Calculated properties

crystal  symmetry  case  experiment  theory  remark  result
SnGe2As3  P-3m1  -  -  optB86b-vdW  -  calculated energy band gap 0.0 eV
Ta2InC  P63/mmc  (10-10) surface  -  r2SCAN  -  surface energy 1.8 J/m²
Rb<sub>2</sub>NaCeF<sub>6</sub>  #225  -  -  HSEsol  -  calculated smallest direct band-gap energy E<sub>g</sub>,dir 3.40 eV; calculated density 4.06 g/cc; signed distance to the hull of all other phases (positive above) 47 meV atom⁻¹
CsTmCdTe3  Cmcm  -  band gap = 2.01 eV (orthorhombic)  HSE06  4f levels left out  calculated smallest direct band-gap energy E<sub>g</sub>,dir 2.27 eV
BaAu2GeSe4  I222  -  -  r2SCAN+rVV10  -  enthalpy of formation -0.8 eV per atom
AgGaTeSe(010)  #9  -  -  r2SCAN  on (010), next to Ga and Se  r2SCAN dissociative adsorption energy of H<sub>2</sub> (adjacent fragments) 0.37 eV
Bi<sub>2</sub>W<sub>3</sub>O<sub>10</sub>(TeO<sub>3</sub>)<sub>2</sub>(10-1)  #15  -  -  r2SCAN  -  surface energy 0.4 J/m²
Cs<sub>3</sub>P<sub>2</sub>(011)  #15  -  -  r2SCAN+rVV10  -  electron work function 1.7 eV